DFT results

HSE06 on r2SCAN geometries run on amorphous In-Ga oxide (In:Ga = 3:1), In atom (bonded to 5 O at 2.05 to 2.23 Å), defect-free, quenched sample 1 (remark: such values missed their lab check, which had only other elements; a learned potential made the glass; the sign means little, as η is near 1) finished: nuclear quadrupole interaction constant C_Q(¹¹⁵In) = -127 MHz
HSE06 on r2SCAN geometries run on InGaZnO4 (amorphous, low density, 5.24 g/cm³), In atom (bonded to 5 O at 2.11 to 2.25 Å), non-defective cell, melt-quench realization 2 (remark: such values missed their lab check, which had only other elements; a learned potential made the glass; the sign means little, as η is near 1) finished: nuclear quadrupole interaction constant C_Q(¹¹⁵In) = 244 MHz
LAK on r2SCAN geometries run on amorphous multicomponent oxide with In, Ga and Zn cations in a mole ratio of 4:2:3, In atom (bonded to 6 O; 3.78 Å from the defect) at interstitial H (charge -1; as H on metal; nearest metals Zn at 1.7 Å, In at 2.0 Å, Ga at 2.5 Å, Zn at 3.0 Å and In at 3.1 Å) (remark: such values missed their lab check, which had only other elements; a learned potential made the glass; usually not the lowest form at this charge; includes a lasting rearrangement of the glass) finished: nuclear quadrupole interaction constant C_Q(¹¹⁵In) = 166 MHz
r2SCAN run on amorphous multicomponent oxide with In, Ga and Zn cations in a mole ratio of 5:1:3, In atom (bonded to 6 O; 3.23 Å from the defect) at interstitial H (charge -1; as H on metal; nearest metals In at 1.8 Å, In at 2.1 Å, Zn at 2.3 Å, In at 3.2 Å and In at 3.3 Å) (remark: such values missed their lab check, which had only other elements; a learned potential made the glass; usually not the lowest form at this charge; includes a lasting rearrangement of the glass) finished: nuclear quadrupole interaction constant C_Q(¹¹⁵In) = 108 MHz, electric field gradient asymmetry parameter = 0.71
r2SCAN run on amorphous In-Ga-Zn oxide (In:Ga:Zn = 10:1:1), In atom (neighbours O at 2.12, 2.14, 2.16, 2.18 and 2.63 Å; H at 1.92 Å; nearest metal Ga at 3.11 Å; 1.92 Å from the defect) at interstitial H (charge -1; as H on metal; nearest metals In at 1.9 Å, In at 2.0 Å, Ga at 2.8 Å, Ga at 3.0 Å and In at 3.1 Å) (remark: such values missed their lab check, which had only other elements; a learned potential made the glass; usually not the lowest form at this charge) finished: nuclear quadrupole interaction constant C_Q(¹¹⁵In) = -179 MHz, electric field gradient asymmetry parameter = 0.49
LAK on r2SCAN geometries run on amorphous indium gallium oxide with an atomic In:Ga ratio of 1:1, In atom (bonded to 6 O; 3.22 Å from the defect) at an O vacancy holding two H (charge +2; as one H on metal and a hydroxyl; the missing O was bonded to 1 In and 2 Ga; nearest metals Ga at 1.6 Å, In at 2.1 Å, Ga at 2.7 Å, Ga at 3.0 Å and In at 3.2 Å) (remark: such values missed their lab check, which had only other elements; a learned potential made the glass) finished: nuclear quadrupole interaction constant C_Q(¹¹⁵In) = 174 MHz
r2SCAN run on amorphous In-Zn oxide (In:Zn = 1:5), In atom (bonded to 4 O; to 5 O without the defect; 2.10 Å from the defect) at an O vacancy holding two H (charge +2; as one H on metal and a hydroxyl; the missing O was bonded to 3 In; nearest metals In at 2.1 Å, In at 2.2 Å, In at 2.9 Å, Zn at 3.5 Å and In at 3.6 Å) (remark: such values missed their lab check, which had only other elements; a learned potential made the glass) finished: nuclear quadrupole interaction constant C_Q(¹¹⁵In) = -426 MHz, electric field gradient asymmetry parameter = 0.85
r2SCAN run on amorphous multicomponent oxide with In, Ga and Zn cations in a mole ratio of 3:1:2, In atom (bonded to 5 O; 3.74 Å from the defect) at an O vacancy holding two H (charge +2; as one H on metal and a hydroxyl; the missing O was bonded to 2 In and 1 Ga; nearest metals In at 2.1 Å, In at 2.4 Å, Ga at 2.4 Å, Ga at 3.2 Å and Zn at 3.5 Å) (remark: such values missed their lab check, which had only other elements; a learned potential made the glass) finished: nuclear quadrupole interaction constant C_Q(¹¹⁵In) = -365 MHz, electric field gradient asymmetry parameter = 0.31
r2SCAN run on amorphous In2O3 (a-In2O3), In atom (bonded to 6 O at 2.08 to 2.54 Å), non-defective cell, melt-quench realization 1 (remark: such values missed their lab check, which had only other elements; a learned potential made the glass; the sign means little, as η is near 1) finished: nuclear quadrupole interaction constant C_Q(¹¹⁵In) = 139 MHz, electric field gradient asymmetry parameter = 0.94
r2SCAN with semicore states run on amorphous multicomponent oxide with In, Ga and Zn cations in a mole ratio of 2:2:1, In atom (bonded to 5 O at 2.02 to 2.27 Å) (the higher in coupling of 2 such), non-defective cell, melt-quench realization 4 (remark: such values missed their lab check, which had only other elements; a learned potential made the glass) finished: nuclear quadrupole interaction constant C_Q(¹¹⁵In) = 313 MHz
LAK on r2SCAN geometries run on amorphous multicomponent oxide with In, Ga and Zn cations in a mole ratio of 3:1:1, In atom (bonded to 5 O at 2.12 to 2.17 Å), non-defective cell, melt-quench realization 1 (remark: such values missed their lab check, which had only other elements; a learned potential made the glass; the sign means little, as η is near 1) finished: nuclear quadrupole interaction constant C_Q(¹¹⁵In) = -143 MHz
r2SCAN with semicore states run on amorphous indium gallium oxide with an atomic In:Ga ratio of 1:2, In atom (bonded to 6 O at 2.02 to 2.36 Å), non-defective cell, melt-quench realization 1 (remark: such values missed their lab check, which had only other elements; a learned potential made the glass) finished: nuclear quadrupole interaction constant C_Q(¹¹⁵In) = -337 MHz
r2SCAN with semicore states run on amorphous In-Zn oxide (In:Zn = 1:1), In atom (bonded to 5 O at 2.04 to 2.33 Å), defect-free, quenched sample 2 (remark: such values missed their lab check, which had only other elements; a learned potential made the glass; the sign means little, as η is near 1) finished: nuclear quadrupole interaction constant C_Q(¹¹⁵In) = 310 MHz
HSE06 on r2SCAN geometries run on amorphous In-Ga-Zn oxide (In:Ga:Zn = 5:1:6), In atom (bonded to 5 O at 2.04 to 2.27 Å), defect-free, quenched sample 1 (remark: such values missed their lab check, which had only other elements; a learned potential made the glass) finished: nuclear quadrupole interaction constant C_Q(¹¹⁵In) = -123 MHz
HSE06 on r2SCAN geometries run on amorphous multicomponent oxide with In, Ga and Zn cations in a mole ratio of 4:1:1, In atom (bonded to 5 O at 2.07 to 2.22 Å), non-defective cell, melt-quench realization 2 (remark: such values missed their lab check, which had only other elements; a learned potential made the glass) finished: nuclear quadrupole interaction constant C_Q(¹¹⁵In) = 278 MHz
r2SCAN with semicore states run on amorphous multicomponent oxide with In, Ga and Zn cations in a mole ratio of 1:3:6, In atom (bonded to 5 O at 2.06 to 2.21 Å), non-defective cell, melt-quench realization 3 (remark: such values missed their lab check, which had only other elements; a learned potential made the glass) finished: nuclear quadrupole interaction constant C_Q(¹¹⁵In) = 282 MHz